{"formula": "iron–silver neutral-atom pair in isolation", "case": "for the lowest-energy unrestricted determinant found", "xc": "scalar-relativistic r²SCAN", "number of excess majority-spin electrons at a distance of 1.4 Å": 3, "number of excess majority-spin electrons at a distance of 1.5 Å": 5, "number of excess majority-spin electrons at a distance of 1.6 Å": 5, "number of excess majority-spin electrons at a distance of 1.8 Å": 5}
{"formula": "the reaction Si2H6* → SiH3SiH2* + H* on Mo(110) precovered with 2.9 (CH3)3CN per nm²", "case": "1.75 nm² cell", "xc": "harmonic transition-state theory on optB88-vdW//rev-vdW-DF2", "remark": "the same calculation in rev-vdW-DF2 missed its lab check on clean surfaces' barriers; an adsorbed state may be short-lived; the saddle is mainly another motion than the bond's breaking", "log10 of the site-normalized backward rate constant in s⁻¹ at unit coverages, 300 °C": -11.0}
{"formula": "monoclinic ZrO2 (P21/c)", "case": "lattice-matched to the polar phase's (111) plane under -1% biaxial strain, in its own preferred orientation by energy", "xc": "r²SCAN+rVV10", "remark": "the monoclinic phase is strongly distorted", "mass density [g/cm^3]": 5.811, "effective IR-active phonon frequency [cm^-1]": 310}
{"formula": "Si(001)-(2×1):H surface (termination intact outside the sites involved)", "case": "band of the Ge-H stretch of GeH2 bonded to two Si (the higher in wavenumber of 2 such; one mode per cell) at the reacting site before the step Cl* + H* → HCl(g) (with both atoms from the first of two neighbouring top atoms that aren't dimerised (SiH-Cl and GeH-H); each site atom also has an outer H), 2.4 nm² per periodic cell", "xc": "rev-vdW-DF2", "remark": "not checked against measurements", "IIR per cell (E ⊥ surface) [km/mol]": 4.9}
{"formula": "amorphous In-Ga-Zn-O (In:Ga:Zn = 3:1:2)", "case": "In atom (bonded to 4 O and 1 H; to 5 O without the defect; 2.02 Å from the defect) at an O vacancy holding two H (charge 0; as two H on metals; the missing O was bonded to 4 In; nearest metals In at 1.9 Å, In at 2.2 Å, In at 2.4 Å, In at 2.4 Å and Ga at 3.4 Å)", "xc": "r²SCAN", "remark": "such values missed their lab check, which had only other elements; a learned potential made the glass", "¹¹⁵In quadrupole coupling C_Q (eQV_zz/h) [MHz]": 234, "asymmetry ηQ of the quadrupole coupling tensor": 0.51}
{"formula": "surface reaction Al(N(CH3)2)3F(ads) → Al(N(CH3)2)2F(ads) + N(CH3)2(ads) on IrAl(110) with mixed Al/Ir termination", "xc": "r²SCAN+rVV10//rev-vdW-DF2", "remark": "this method puts whole depositions too far uphill", "reaction energy at infinite separation of the adsorbed species [eV]": -0.51}
{"formula": "corundum (Al2O3)", "case": "carbon–hydrogen complex (C_O–H_i), charge 0, spin 1/2, about C1 symmetry, nucleus: C with 1 H at 1.09 Å and 4 Al at 1.96 to 2.08 Å, part of the defect and with the most spin", "xc": "DD-PBE0 on HSE06 geometries", "isotropic ¹³C hyperfine coupling constant [MHz]": 51.3, "b(¹³C) (where A∥ = a + 2b) [MHz]": 67.9, "atomic spin population (Voronoi partitioning) [electrons]": 0.664}
{"formula": "reaction NH3* + O* → NH2* + OH* on the Ni/Si-terminated NiSi(111) surface", "xc": "optB88-vdW//rev-vdW-DF2", "remark": "not checked against measurements", "reaction energy at infinite separation of the adsorbed species [eV]": -0.01}
{"formula": "clean Ta(110)", "case": "ordered monolayer of the phosphonic acid C12H27O3P (R-PO(OH)2 → RPO3H* + ½ H2, R = dodecyl), areal density 3.72 nm⁻², 2-molecule supercell", "xc": "BEEF-vdW on rev-vdW-DF2 geometries", "remark": "not checked against measurements", "monolayer formation energy per molecule from the uncoated substrate and the vapor (negative values favorable) [eV]": -3.30, "work function Φ of the uncoated substrate [eV]": 5.00}
{"formula": "O-vacancy defect in a-In-Ga-Zn-O of metal composition In:Ga:Zn = 1:3:2 (atomic)", "case": "Δμ = 0 relative to ½O2, EF = CBM, sample 6 with 168 atoms", "xc": "HSE06 (relaxed in HSE06)", "remark": "a learned potential made the glass; not checked against measurements", "sum of the lowest formation energy and the long-range migration barrier, charge +2 [eV]": 4.52}
{"formula": "gaseous ReOF2", "case": "name: difluorooxorhenium", "xc": "PBE0-D3(BJ)//ωB97X-D3(BJ)", "remark": "not checked against measurements", "ionization energy without geometry relaxation [eV]": 9.62, "vertical EA [eV]": 1.34}
{"formula": "amorphous SiO2 with 4.1 OH per nm²", "case": "C atom (in a molecule with no bond to the surface; bonded to 3 H and C; one of 4 alike) of intact adsorbed SiH2(NEt2)2, coverage 0.69 per nm²", "xc": "HSE06 ΔSCF on r²SCAN+rVV10 geometries", "remark": "not checked against measurements; one small patch, and a learned potential made the glass; the surface is metastable, as it has a lower form", "core-level C 1s binding-energy shift (relative to C bonded to 3 H and C in gaseous SiH2(NEt2)2) [eV]": -0.09}
{"formula": "the gas-phase ion-pair formation e⁻ + CoCl2(PH3) → CoCl2⁻ + PH3⁺ + e⁻", "xc": "r²SCAN-D4//ωB97X-D3(BJ)", "remark": "not checked against measurements", "thermochemical threshold at 0 K [eV]": 7.94}
{"formula": "amorphous Ga-Zn oxide (Ga:Zn = 1:1)", "case": "O atom (bonded to 3 Ga and 1 Zn; to 2 Ga and 1 Zn without the defect; 3.52 Å from the defect) at interstitial H (charge -1; as a hydroxyl; nearest metals Ga at 2.4 Å, Zn at 2.4 Å, Ga at 2.7 Å, Ga at 2.8 Å and Ga at 2.8 Å)", "xc": "r²SCAN", "remark": "such values missed their lab check; a learned potential made the glass; metals trap two of the electrons, and in HSE06 such forms are almost never as stable as charge +1; includes a lasting rearrangement of the glass; the sign means little, as η is near 1", "NQCC C_Q for ¹⁷O [MHz]": 2.84, "asymmetry ηQ of the quadrupole coupling tensor": 0.92}
{"formula": "the reaction RhCl(PF3)2* + BH2* → Rh(PF3)2* + BH2Cl* on Rh(211)", "xc": "harmonic transition-state theory on RPBE//rev-vdW-DF2", "remark": "the barrier may be far too high, as the path may not begin at the reactant's lowest pose; the path may not begin at the reactant's pose; only an estimate, as no saddle converged; further bonds break past the saddle", "log10 of the site-normalized backward rate constant in s⁻¹ at unit coverages, 300 °C": 5.8}
{"formula": "zircon (ZrSiO4)", "case": "migration of the Cl_O–V_O pair, path: the lowest for long-range travel, charge +3", "xc": "r²SCAN", "remark": "not checked against measurements", "migration barrier Em [eV]": 3.36, "activation volume for migration (positive when the barrier increases with pressure) [Å³]": 3.4, "strain derivative of the migration barrier for biaxial strain in the (001) plane (tensile positive) [meV/%]": -17, "minimum strain derivative of the migration barrier over orientations, uniaxial stress along [100] (tensile strain positive) [meV/%]": -147, "largest (most positive) strain coefficient of the migration energy among orientations, under uniaxial tension along [100] [meV/%]": 131}